CsLiBi2O6 (R32) | PBE (remark: doubtful: it includes the strain energy of another functional's geometry) | ΔE_f -0.9 eV/atom
AsCrO4Rb (#2) | PBE+U | ΔE_f -2.0 eV/atom
HfN3NbZr (#44) | PBE | ΔE_f -1.6 eV/atom
CsLaSb2O7 (P4/mmm) | SevenNet-l3i5 (machine-learned potential) | ΔE_f -1.9 eV/atom